First-principles data

[PBEsol] LuNbSi [P4/nmm], on the lattice of YNbSi: average nearest-neighbor distance = 2.800 Å, mean Lu-site bond distance (CN = 13) = 3.281 Å